First-principles data

| Crystal | Symmetry | Theory | Remark | Theoretical band gap [eV] |
|---|---|---|---|---|
| AgCa2Te4Y | No. 139 | HSE06 | - | 1.1 |
| GaLuO6SiSr | No. 14 | r²SCAN | - | 4.6 |
| AlH4O8PSr2 | No. 82 | HSE06 | - | 6.8 |
| DyZnAsO | R-3m | HSE06 | 4f levels left out | 1.4 |
| FO2V | No. 54 | r²SCAN+rVV10 | - | 1.6 |
| CuMgBeAlS4 | P21/c | HSE06 | - | 3.9 |
| Rb4S8Sc3Y | No. 166 | HSE06 | - | 2.9 |
| Hg3Ni | No. 67 | r²SCAN | - | 0.0 |